First-principles data

diamond (C), Nb substitutional, charge -1, spin 1, about Td symmetry, nucleus: C with 4 C at 1.54 Å, 4.36 Å from the atom with the most spin, mean of 12 alike
functional: DD-PBE0 on HSE06 geometries
A_iso(¹³C): 1.71 MHz
axial component b of the carbon-13 hyperfine tensor (A∥ = a + 2b): 0.25 MHz
integrated spin magnetization in the atom's Voronoi volume: 0.002 electrons